Simulation summary

amorphous SiO₂ surface bearing 4.1 OH groups per nm², reaction C6H4N3* + H2 → benzotriazole + H* at a full inhibitor layer of benzotriazole (bound by benzotriazole + OH* → C6H4N3* + H2O; 2.1 per nm²), slab cell with a surface area of 1.45 nm² by ωB97M-V//r2SCAN+rVV10 (remark: r2SCAN+rVV10 missed its lab check on layers' densities and losses; one patch of a glass that a learned potential made; the slab has a lower form) → activation barrier from the adsorbed state 1.73 eV, transition-state energy relative to the separated reactants 1.64 eV, reaction energy from the separated reactants to the adsorbed products -0.01 eV, reaction energy including product desorption, relative to the separated reactants 0.97 eV, energy cost of desorbing the volatile by-product 0.98 eV
Cl/Si(100)-(2×1) with Cl-Si-Si-Cl dimers, etch step Cl2(g) → Cl (on the site's neighbour Si) + Cl (on the site's own Si), with the surface's Si-Si parted (the first reaction of Cl2 near the Si-O back bond of (*O)(*Si)(*SiCl)SiCl; O inserted in one of its back bonds), 1.18 nm² slab model by rev-vdW-DF2//r2SCAN+rVV10 (remark: r2SCAN+rVV10 missed its lab check on barriers; another bond may react more easily) → activation energy from the adsorbed state 0.46 eV, transition-state energy relative to the separated reactants 0.25 eV, back-reaction barrier 2.45 eV, overall activation barrier ΔE‡ (largest uphill difference between any state and a subsequent one) 0.46 eV
amorphous Si₃N₄ with surface densities of 4.3 NH₂ and 4.3 NH per nm², reaction N-H* + Mo(NtBu)2(NMe2)2 → N-Mo(NtBu)2(NMe2)* + HNMe2 (Mo(NtBu)2(NMe2)2 = bis(tert-butylimido)bis(dimethylamido)molybdenum) at a full inhibitor layer of acetic acid (bound by AcOH + NH2* → C2H3O2* + NH3; 4.3 per nm²), slab cell with a surface area of 1.16 nm² by HSE06-D3(BJ)//r2SCAN+rVV10 (remark: not checked against measurements; an unconfirmed saddle; crowded by its periodic images; its edge-sharing tetrahedra may be unusually reactive; one patch of a glass that a learned potential made; the slab has a lower form) → activation barrier from the adsorbed state 2.40 eV
Si₀.₅Ge₀.₅ (001) 2x1, clean, fully strained to Si, in-plane strain −2.0%, reaction PH3(g) → PH2* + H* (dissociative adsorption) at the two atoms of one dimer (bare Ge and bare Ge), lateral cell area of 2.36 nm² by rev-vdW-DF2//r2SCAN+rVV10 (remark: r2SCAN+rVV10 missed its lab check on barriers; one random arrangement of the alloy; the adsorbed state is at another site) → activation energy from the adsorbed state 1.25 eV
HfF4(100), ligand transfer F* + Ga(NMe2)3 → NMe2* + GaF(NMe2)2, which hands NMe2 to a top Hf atom (originally bonded to 6 F), 1.52 nm² cell by RPBE//r2SCAN+rVV10 (remark: r2SCAN+rVV10 missed its lab check on barriers; a higher saddle may lie on the way; a lower path may exist) → activation energy from the adsorbed state 0.83 eV, transition-state energy relative to the separated reactants 0.86 eV, reverse barrier from the adsorbed products 0.46 eV, effective barrier including desorption, defined as the largest rise from any state to a later state 0.86 eV